First-principles data

According to rev-vdW-DF2, a parallel bilayer of GaSe-type AlSe on SnS$_2$ in AbC BccB stacking (atomic planes listed from the bottom, A/B/C for anions, layers strained to share one in-plane unit cell) (remark: not checked against measurements) has a VBM energy with the top-side vacuum level set to zero of -6.010 eV and a conduction band minimum relative to the top vacuum level of -5.395 eV.